Calculated properties

r2SCAN with spin-orbit coupling run on Zn3BeTe4 [P-43m, #215] finished: split-off energy of the valence edge in r2SCAN = 0.879 eV, spin splitting at the valence edge in r2SCAN = 0.000 meV, spin splitting at the conduction edge in r2SCAN = 4 meV, valley splitting of the valence edge in r2SCAN = 0.000 meV
DFT (r2SCAN) run on Zn2SiTe4 [I-42m, #121] finished: magnetic moment = 0.00 μB/atom
r2SCAN+rVV10 run on monoclinic ferric arsenate, (011) surface (remark: about 0.6 eV less on a face of like energy) finished: semilocal electron affinity = 6.24 eV, semilocal ionisation energy = 8.41 eV
DFT (r2SCAN) run on TlCu2TaS4 [Ama2, #40], V(S)^0, S-rich finished: formation energy = 3.37 eV
derived from HSE06, and from the study of self-trapping (r2SCAN+rVV10, with the carrier's self-interaction removed), with any spin-orbit correction run on witherite (barium carbonate) [Pnma, #62] finished: computed band gap, with any spin-orbit shift, less the depth of the self-trapped hole's level = 4.39 eV
DFT (r2SCAN) run on Mg8In7WF40 [C2, #5], (31-1) surface (remark: may be polar) finished: surface energy = 0.56 J/m2
r2SCAN, against HSE06's band edges run on yttrium gallium garnet [Ia-3d, #230], Al(i) finished: defect's deepest level, from the nearer band edge = 1.63 eV
DFT (r2SCAN) run on FeCo2B [Pnma, #62], dilute-limit Ga incorporation finished: heat of solution of Ga = 0.21 eV, heat of solution of Ga at saturation = 0.83 eV, change of volume by one atom of Ga = 1.5 Å³